First-principles data

| Crystal | Symmetry | System | Functional | Remark | Vacuum work function [eV] | observed |
|---|---|---|---|---|---|---|
| (001)-oriented Al<sub>4</sub>Li<sub>9</sub> surface | C2/m | 5.2 Å thick film | r2SCAN+D3(BJ) | - | 2.84 | - |
| HfSi (hafnium monosilicide) | P6<sub>3</sub>/mmc | (10-10) surface plane, 9.6 Å thick film | GGA-PBEsol | - | 4.51 | - |
| (11-20)-oriented W<sub>2</sub>CSi surface | P-6m2 | 10.4 Å thick film | GGA-PBE | - | 4.48 | - |
| PtSTe | P6<sub>3</sub>mc | nanosheet, number of layers: 1 | PBE+D3(BJ) | doubtful | 4.04 | - |
| θ-Al2Cu | I4/mcm | (101) surface, 9.4 Å film | PBE+D4 | - | 4.71 | - |
| (110)-oriented NiCo<sub>2</sub>Ir surface | Pmmm | 6.3 Å thick film | PW91 | not the ground state | 4.87 | - |
| PdHf<sub>2</sub> | - | slab cut parallel to the (100) plane, roughly 8 Å in thickness, outermost Pd sites occupied by Ag | r2SCAN+D3(BJ) | - | 3.48 | - |
| (0001)-oriented beta-moly disilicide surface | P6<sub>2</sub>22 | 13.1 Å thick film | r²SCAN | - | 4.11 | MoSi2 (I4/mmm): work function = 4.5 eV (approximate mid-value of reported values) |